{"formula": "bare W(110) versus amorphous Si3N4 with 4.3 NH2 and 4.3 NH per nm²", "case": "initial uptake of MoCl5 after the inhibitor tris(dimethylamino)(methyl)silane (100 Pa; a full layer wherever it stays), precursor at 10 Pa", "xc": "transition-state theory on r²SCAN+rVV10 (no better than guessing on published processes)", "remark": "this method missed its lab check on sticking probabilities; first steps on ideal surfaces, not a film's selectivity; one patch of a glass that a learned potential made; the slab has a lower form; this approach missed its lab check on selectivity; uptake on Si3N4 may be too high; uptake on W(110) may be too high", "log10 of the ratio of the uptake rate on W(110) to that on Si3N4 at 250 °C": 0.0, "log10 of the ratio of the uptake rate on W(110) to that on Si3N4 at 400 °C": 0.1, "log10 of the ratio of the uptake rate on W(110) to that on Si3N4 at 550 °C": 0.5}